r²SCAN gives DyPtSi in Pnma a colour parameter L* of 72, a CIELAB a* of 1, a CIE 1976 b* coordinate of 5 and a CIE 1976 a,b chroma of 5.